DFT results

ordered Mo0.75W0.25Se2 (space group Imm2, orthorhombic) (+1.2% biaxial strain in the (010) plane) was studied in PBE+D3(BJ), where its largest Se–ligand distance in the first coordination shell equals 2.542 Å and its (010) out-of-plane strain equals -0.467 %. SnSSe (space group Cc) (-1.6% uniaxial strain along [010]) was studied in DFT-r2SCAN, where its largest Se–ligand distance in the first coordination shell equals 2.542 Å and its average transverse strain equals 0.334 %. Cu3VSe2S2 (space group Cmm2, orthorhombic) (+2.4% biaxial strain in the (010) plane) was studied in DFT-r2SCAN, where its largest Se–ligand distance in the first coordination shell equals 2.430 Å and its (010) out-of-plane strain equals -1.664 %. ordered In0.125Ga0.875Se0.5S0.5 (space group Cm, monoclinic) (+1% uniaxial strain along [010]) was studied in PBE+D3(BJ), where its largest Se–ligand distance in the first coordination shell equals 2.611 Å and its average transverse strain equals -0.218 %. ordered WS0.5Se1.5 (space group C2/m, monoclinic) (+1% biaxial strain in the (100) plane) was studied in r2SCAN+D3(BJ), where its largest Se–ligand distance in the first coordination shell equals 2.546 Å and its (100) out-of-plane strain equals -0.389 %. HfZr2TaSe8 (space group P2/m, monoclinic) (-2.4% uniaxial strain along [001]) was studied in PBE+D3(BJ), where its largest Se–ligand distance in the first coordination shell equals 2.675 Å and its average transverse strain equals 0.221 %. Within DFT-r2SCAN, Cd3SSe2 (space group Cm, monoclinic) (-0.5% uniaxial strain along [001]) is found to have a largest Se–ligand distance in the first coordination shell of 2.672 Å and an average transverse strain of 0.158 %. SnZrGe2Se8 (space group Pmm2, orthorhombic) was studied in PBE+D3(BJ), where its largest Se–ligand distance in the first coordination shell equals 2.794 Å. Within PBE+D3(BJ), WMoSe2Te2 (space group P21/m) (-1.6% biaxial strain in the (001) plane) is found to have a largest Se–ligand distance in the first coordination shell of 2.645 Å and a (001) out-of-plane strain of 1.997 %. Ge2Sb2Se2Te3 (space group Cm, monoclinic) (+1.5% biaxial strain in the (100) plane) was studied in DFT-PBEsol, where its largest Se–ligand distance in the first coordination shell equals 3.324 Å and its (100) out-of-plane strain equals -0.396 %. PbSnSSe (space group Pmm2, orthorhombic) (-3% uniaxial strain along [001]) was studied in DFT-PBEsol, where its largest Se–ligand distance in the first coordination shell equals 2.986 Å and its average transverse strain equals 0.877 %. ordered Sn0.5Ge0.5Se (space group Pmc21, orthorhombic) (-4.5% uniaxial strain along [100]) was studied in rVV10, where its largest Se–ligand distance in the first coordination shell equals 2.900 Å and its average transverse strain equals 2.034 %. Within DFT-PBEsol, Na3AlCSe (space group Ima2, orthorhombic) (-2% biaxial strain in the (001) plane) is found to have a largest Se–ligand distance in the first coordination shell of 3.193 Å and a (001) out-of-plane strain of 1.824 %. ordered PbS0.25Se0.25Te0.5 (space group Pmm2, orthorhombic) was studied in DFT-r2SCAN, where its largest Se–ligand distance in the first coordination shell equals 3.180 Å. Within DFT-PBEsol, Cd6S5Se (space group Cm, monoclinic) (+2% biaxial strain in the (001) plane) is found to have a largest Se–ligand distance in the first coordination shell of 2.639 Å and a (001) out-of-plane strain of -2.541 %. Within r2SCAN+D3(BJ), monoclinic Se (space group P21/c, monoclinic) (-1.5% biaxial strain in the (001) plane) is found to have a largest Se–ligand distance in the first coordination shell of 2.361 Å. Within PBE+D3(BJ), BiSbSe3 (space group Cm) (at 1.5 GPa) is found to have a largest Se–ligand distance in the first coordination shell of 3.080 Å and a relative volume change of -4.269 %. ordered W0.75Mo0.25Se2 (space group Pmm2, orthorhombic) (+3% biaxial strain in the (010) plane) was studied in rev-vdW-DF2, where its largest Se–ligand distance in the first coordination shell equals 2.569 Å and its (010) out-of-plane strain equals -1.337 %. ordered MoSSe0.25Te0.75 (space group Pm, monoclinic) (+1% biaxial strain in the (001) plane) was studied in r2SCAN+D3(BJ), where its largest Se–ligand distance in the first coordination shell equals 2.552 Å and its (001) out-of-plane strain equals -0.478 %. Within DFT-r2SCAN, Ta3VSe10 (space group Amm2, orthorhombic) is found to have a largest Se–ligand distance in the first coordination shell of 2.622 Å. Within DFT-PBE, Al2SeS (space group Pmn21) (+1% uniaxial strain along [001]) is found to have a largest Se–ligand distance in the first coordination shell of 2.481 Å and an average transverse strain of -0.461 %. TeSe5 (space group P1, triclinic) was studied in DFT-PBEsol, where its largest Se–ligand distance in the first coordination shell equals 2.643 Å. Within DFT-r2SCAN, PbCd2SeTe2 (space group Imm2, orthorhombic) is found to have a largest Se–ligand distance in the first coordination shell of 2.958 Å. Within DFT-r2SCAN, ordered Mg0.5Cd0.5Se0.25Te0.75 (space group Cm, monoclinic) (+0.8% uniaxial strain along [001]) is found to have a largest Se–ligand distance in the first coordination shell of 2.707 Å and an average transverse strain of -0.263 %. Within DFT-PBEsol, Ge2Bi2SeTe4 (space group Cm) (+3% biaxial strain in the (001) plane) is found to have a largest Se–ligand distance in the first coordination shell of 3.117 Å and a (001) out-of-plane strain of -1.031 %. Within rev-vdW-DF2, α-SnSe (space group Pnma, orthorhombic) (+1% uniaxial strain along [100]) is found to have a largest Se–ligand distance in the first coordination shell of 2.841 Å and an average transverse strain of -0.162 %. Within DFT-PBEsol, Pb6Sn2Se3Te5 (space group Amm2) (+1% biaxial strain in the (001) plane) is found to have a largest Se–ligand distance in the first coordination shell of 3.175 Å and a (001) out-of-plane strain of -0.110 %. Within DFT-PBEsol, ordered Sn0.5Ge0.5Se0.5Te0.5 (space group Amm2, orthorhombic) is found to have a largest Se–ligand distance in the first coordination shell of 3.167 Å. WMo3Se2Te6 (space group Pm) (+0.5% biaxial strain in the (001) plane) was studied in rev-vdW-DF2, where its largest Se–ligand distance in the first coordination shell equals 2.567 Å and its (001) out-of-plane strain equals -0.268 %. ordered Cd0.75Zn0.25Te0.5Se0.5 (space group Pm, monoclinic) (-0.75% biaxial strain in the (001) plane) was studied in DFT-PBEsol, where its largest Se–ligand distance in the first coordination shell equals 2.654 Å and its (001) out-of-plane strain equals 0.753 %. Cd3SeTe2 (space group C222, orthorhombic) (-1.5% biaxial strain in the (100) plane) was studied in DFT-r2SCAN, where its largest Se–ligand distance in the first coordination shell equals 2.708 Å and its (100) out-of-plane strain equals 1.686 %. Within DFT-r2SCAN, ordered CdSe0.5S0.25Te0.25 (space group Pmm2, orthorhombic) (-3% uniaxial strain along [100]) is found to have a largest Se–ligand distance in the first coordination shell of 2.671 Å and an average transverse strain of 1.053 %.